{"formula": "zinc-blende boron phosphide", "sg": "F-43m", "case": "point defect As_B, charge +1, 1 unpaired electron", "xc": "DFT-r2SCAN", "d_NN(As–P) [angstrom]": 2.25, "spring constant for stretching between arsenic and the closest phosphorus atom [eV/Å²]": 11.8, "arsenic–phosphorus separation for the 2nd through 4th closest neighboring phosphorus atoms [angstrom]": 2.26, "k_stretch(As–P) for the 2nd–4th closest P atoms to As [eV/Å²]": 9.9}